First-principles data

When a shorted metal-ferroelectric-metal structure of Pca2_1 Hf0.5Zr0.5O2(001) with Rh(110) as top and bottom electrodes (8 cation planes thick, ordered alloy, fcc Rh strained to fit the film, abrupt single-domain model, polarization counted from cubic fluorite, polarized from bottom to top, with one O vacancy in the outermost layer at the top interface, one per 79 Å², neutral cell) is calculated with LDA on r2SCAN+rVV10 geometries (remark: not checked against measurements), the uncorrected E_form per vacancy with μ set by O2 at 0 K is 4.07 eV.